DFT results

According to r2SCAN, MgBa₂TeO₆ (Fm-3m) has an E_b (hydrogenic donor) of 34.09 meV, an effective donor Bohr radius a_D of 14.6 Å and an ε_static (point-charge screening) of 14.3.
According to r2SCAN, LuRbO₂ (R-3m) has an E_b (hydrogenic donor) of 66.17 meV, an effective donor Bohr radius a_D of 7.8 Å and an ε_static (point-charge screening) of 14.0.
At the r2SCAN level, LuNaO₂ (R-3m) shows an E_b (hydrogenic donor) of 45.40 meV, an effective donor Bohr radius a_D of 12.2 Å and an ε_static (point-charge screening) of 12.9.
At the r2SCAN level, InSnO₅B (Cmc2₁) shows an E_b (hydrogenic donor) of 72.10 meV, an effective donor Bohr radius a_D of 11.3 Å and an ε_static (point-charge screening) of 8.9.
According to r2SCAN, ordered Ga₁.₅Al₀.₅O₃ (Pna2₁) has an E_b (hydrogenic donor) of 26.80 meV, an effective donor Bohr radius a_D of 19.0 Å and an ε_static (point-charge screening) of 14.0.
According to r2SCAN, Zn4B6O13 (I-43m) has an E_b (hydrogenic donor) of 221.76 meV, an effective donor Bohr radius a_D of 4.6 Å and an ε_static (point-charge screening) of 7.4.
At the r2SCAN level, LiGe₂N₃ (Cmc2₁) shows an E_b (hydrogenic donor) of 58.03 meV, an effective donor Bohr radius a_D of 13.6 Å and an ε_static (point-charge screening) of 9.1.
According to r2SCAN, TaSn₂InO₈ (C2/c) has an E_b (hydrogenic donor) of 17.28 meV, an effective donor Bohr radius a_D of 23.0 Å and an ε_static (point-charge screening) of 18.1.
At the r2SCAN level, Li6SnGe2O9 (C2/m) shows an E_b (hydrogenic donor) of 46.50 meV, an effective donor Bohr radius a_D of 10.5 Å and an ε_static (point-charge screening) of 14.6.
According to r2SCAN, Ga₂₀Sc₃Lu₉O₄₈ (R32) has an E_b (hydrogenic donor) of 28.17 meV, an effective donor Bohr radius a_D of 16.7 Å and an ε_static (point-charge screening) of 15.2.